DFT results

We ran SCAN on ZrTiPd (P4/nmm, no. 129) (remark: doubtful: it includes the strain energy of another functional's geometry) and found that its E_f is -0.52 eV/atom.